[r2SCAN] amorphous InGaZnO4 (a-InGaZnO4), O atom (bonded to 3 In and 1 Ga; 3.16 Å from the defect) at interstitial H (charge +1; as a hydroxyl; nearest metals Ga at 2.5 Å, Ga at 2.6 Å, In at 2.6 Å, Ga at 2.9 Å and Zn at 3.1 Å) (remark: not checked against measurements; a learned potential made the glass; without the cell's charged background, about 0.2 eV higher per unit of positive charge; with the core hole its sign may differ): initial-state O 1s binding-energy shift (relative to its element's mean in the defect-free film) = 0.08 eV, initial-state O 1s binding-energy shift (relative to the same atom without the defect) = 0.15 eV